Formula & Space group & System & Method & IP [eV] \\
\hline
CuGaO$_{2}$(010) surface & No. 33 & O-terminated, with CuGa beneath, from the bulk band edges & DFT (r2SCAN) & 5.68 \\
BaY$_{2}$ZnO$_{5}$(011) surface & No. 62 & Zn-terminated, with O beneath, from the bulk band edges & hybrid DFT (HSE06) & 5.29 \\
Ba2NiF6 & I4/mmm & (001) surface, ending in half a plane of Ba over 2 F, from the bulk band edges & hybrid DFT (HSE06) & 4.48 \\
MgHg$_{2}$S$_{3}$(110) surface & No. 36 & MgHgS$_{2}$-terminated, with MgHgS$_{2}$ beneath, from the bulk band edges & r2SCAN+rVV10 & 6.07 \\